Simulation summary

| crystal | space group | system | theory | remark | result | experiment |
|---|---|---|---|---|---|---|
| ordered Ge₀.₆₂₅Si₀.₃₇₅ | Pm | biaxial ε_∥ = +3.6%, (001) plane | r2SCAN+rVV10 | - | volume 22.8 A^3/atom | - |
| Ag₃RbTe₂ | P3̄m1 | biaxial ε_∥ = +0.8%, (0001) plane | HSE | - | computed E_g 2.42 eV | - |
| ordered Ba₀.₅Ca₀.₅Te | R3m | - | DD-RSH-CAM | - | computed minimum direct energy gap 3.190 eV | - |
| InKCl₃ | R3 | biaxial ε_∥ = +1%, (0001) plane | HSE | - | computed E_g 3.07 eV | - |
| AgLaOSe | P4/nmm | under uniaxial strain of -1% in the [001] direction | r²SCAN | - | lowest optical phonon frequency at Γ (imaginary shown as negative) 43.01 cm⁻¹; average high-frequency dielectric constant 6.738; directionally averaged long-wavelength refractive index 2.596 | - |
| BiK₂CsF₆ | R3 | - | GGA-PBEsol | - | bulk modulus B_0 25 GPa | - |
| PdMoNbZr | F4̄3m | - | GGA-PBEsol | - | ΔE_f -0.22 eV atom⁻¹ | - |
| CdCa₂S₃ | Immm | - | GGA-PBEsol | without LO-TO splitting | ω_max(Γ) 420 cm⁻¹ | - |
| SnSrSe₂ | R3̄m | - | LDA | - | directionally averaged hole effective mass (harmonic mean) 0.321 m_0 | - |
| SnSe2 | R-3m | - | TPSSh | - | computed minimum direct energy gap 1.165 eV | SnSe2 (phase not stated): smallest direct gap = 1.97 eV (single crystal, 77 K, allowed direct transitions, n-type, optical absorption) |
| LiC₂HO₂ | P1̄ | under uniaxial strain of -1.5% in the [100] direction | r²SCAN | - | distance from Li to its farthest first-shell neighbor 1.972 Å; mean ε_trans 0.370 % | - |
| Al₅LaY₄ | P4/mmm | at the lattice parameters of Y₄ScAl₅ | HSE | - | electronic DOS in a window of about ±0.2 eV centered on the Fermi energy 0.244 states/eV per atom | - |
| VCu₂S₄ | P4̄2m | biaxial ε_∥ = +0.8%, (001) plane | rVV10 | - | lowest optical phonon frequency at Γ (imaginary shown as negative) 75.79 cm⁻¹ | - |
| Be₄RbAs₃ | P4/mmm | - | r²SCAN | - | CBM effective mass 0.38 m_0 | - |
| Mo₅V₃ | Im3̄m | - | revTPSS | - | electronic DOS in a window of about ±0.2 eV centered on the Fermi energy 0.546 states/eV per atom | - |
| Fr2AgInCl6 | Fm-3m | - | PBEsol+SOC | - | CBM effective mass 0.26 m_0 | - |